{"formula": "SnGe₃Si₈", "sg": "P3m1, no. 156", "xc": "GFN1-xTB (tight binding)", "B0 [GPa]": 75}
{"formula": "ordered TiTe₀.₂₅Se₀.₇₅", "sg": "P6̄m2, no. 187", "xc": "DFT (PBE)", "B0 [GPa]": 106}
{"formula": "NiPtGeSi", "sg": "Pm, no. 6", "xc": "PET-OMat-S (machine-learned potential)", "B0 [GPa]": 151}
{"formula": "AlB₅N₃As₃", "sg": "Cm, no. 8", "xc": "GFN1-xTB (tight binding)", "B0 [GPa]": 176}